We ran spin-polarised G0W0@r²SCAN (with PBE+U's spin-orbit coupling added) on MnCr2O4 (Fd-3m) and found that its conduction band edge spin splitting (r2SCAN+G0W0 with SOC) is 0.00 eV, its r2SCAN+G0W0 band gap with SOC is 3.63 eV and its spin-orbit-corrected offset of the lowest empty d level above EC in single-shot GW starting from r2SCAN is 0.00 eV.